First-principles data

GaAl2N3 [Cm], neutral Al vacancy (site 4 of 4), 36-atom cell, from the pure elements / PBEsol / formation energy: 9.5 eV
PdTe2 [P-3m1], neutral H interstitial, 27-atom cell, Pd-rich / PBEsol / formation energy: 0.8 eV
tetragonal Al4CuRu [I422, tetragonal], neutral vacancy on the Cu sublattice, relative to the pure elements, supercell of 24 atoms / MACE-MPA-0 (machine-learned potential) / formation energy: 0.9 eV
tetragonal CoMnNi6 [P4/mmm, tetragonal], neutral vacancy on the Co sublattice, relative to the pure elements, supercell of 32 atoms / PBEsol / formation energy: 1.5 eV
rhombohedral aluminum trifluoride, neutral H in an interstitial position, Al-rich environment, 32 atoms per supercell / LDA (remark: doubtful: it includes the strain energy of another functional's geometry) / formation energy: 2.6 eV
Ge3Si3C [Cm], neutral Si vacancy (site 6 of 6), 28-atom cell, from the pure elements / PBE+D3 (remark: doubtful: it includes the strain energy of another functional's geometry) / formation energy: 1.6 eV
Pb3S2Se [P-3m1], neutral Se vacancy, 36-atom cell, from the pure elements / PBE (remark: doubtful: it includes the strain energy of another functional's geometry) / formation energy: 1.8 eV
cubic Co7Ge6Ti4 [Im-3m, cubic], neutral Ti-on-Co antisite (6-fold site), relative to the pure elements, supercell of 34 atoms / PET-OMat-S (machine-learned potential) / formation energy: 0.8 eV
cubic NiTi2 [Fm-3m, cubic], neutral Ti-on-Ni antisite, Ni-rich environment, 24 atoms per supercell / PET-OMat-S (machine-learned potential) / formation energy: 2.6 eV
W2MoN3 [P-6m2], neutral W vacancy, 24-atom cell, from the pure elements / PET-OMat-S (machine-learned potential) / formation energy: -1.4 eV
rocksalt lead(II) telluride [Fm-3m, cubic], neutral Te-on-Pb antisite, Te-rich environment, 32 atoms per supercell / PET-MAD-S 1.6 (machine-learned potential) / formation energy: 1.0 eV
Al2PAs [P-4m2], neutral P-on-Al antisite, 32-atom cell, from the pure elements / PBE / formation energy: 2.8 eV